Computed values

## gas-phase electron-impact dissociative ionization HfCl(NH2) + e⁻ → NH2⁺ + HfCl + 2e⁻
B2GP-PLYP-D3(BJ)//ωB97X-D3(BJ) results
remark: not checked against measurements; the spin-orbit correction may lower a closed shell slightly too much; spin-contaminated
thermochemical threshold energy at 0 K: 15.68 eV

## Si, Co at a substitutional site, charge 0, spin 1/2, about C3v symmetry, nucleus: Si with 1 Co at 2.31 Å and 3 Si at 2.35 Å, 2.31 Å from the atom with the most spin
DD-PBE0 on HSE06 geometries results
remark: not fully relaxed; may be spin-contaminated
net spin on the atom (in its Voronoi cell): 0.120 electrons

## N_1 on Ru(0001)
RPBE results
remark: not checked against measurements
adsorption energy from the free atom (negative if bound): -5.905 eV

## Co in P63/mmc, cleavage through a sheet of Zr on Co sites in the (0001) plane, 4.78 Zr per nm² or 1 per 4 primitive cells of the plane, neutral cell, cut between atomic planes 1.98 Å apart
r²SCAN on rescaled PBEsol geometries results
remark: not checked against measurements
relaxed work of separation (both faces together): 3.49 J/m²

## C6H5O⁻(aq), singlet; ligand, in any protonation state: phenolate
B3LYP-D4/C-PCM with no outer waters results
zero-point energy: 240.1 kJ/mol

## glassy InGaZnO4, O atom (bonded to 1 In and 3 Zn; 3.71 Å from the defect) at interstitial H (charge +1; as a hydroxyl; nearest metals Ga at 2.3 Å, Ga at 2.4 Å, Zn at 2.6 Å, Zn at 2.6 Å and Ga at 2.9 Å)
LAK on r²SCAN geometries results
remark: such values missed their lab check; a learned potential made the glass
quadrupole coupling C_Q of ¹⁷O: 2.52 MHz

## CoAl in Pm-3m, freestanding 1.74-nm-diameter nanowire oriented along the [100] direction, longitudinal transport at 300 K, one 60-atom Al30Co30 unit per period
RPBE on rescaled PBEsol geometries results
remark: not checked against measurements; the k-mesh may miscount a channel; another spin state competes
ballistic conductance: 16.8 G₀
ballistic conductance per cross-sectional area: 0.526 ×10¹⁵ S/m²
ratio to the bulk's ballistic conductance per area: 1.13
ratio to the bulk's conductivity (at the same constant relaxation time): 0.756
share of the ballistic conductance in the better-conducting spin channel: 50 %

## isolated Zr adatom on graphene
transition-state theory on r²SCAN+rVV10 results
remark: this method missed its lab check on barriers
rate per path of hopping in the easiest direction (25 °C): 310000 s⁻¹
rate per path of hopping in the easiest direction (100 °C): 1e+07 s⁻¹
rate per path of hopping in the easiest direction (250 °C): 5.7e+08 s⁻¹
rate per path of hopping in the easiest direction (400 °C): 5.2e+09 s⁻¹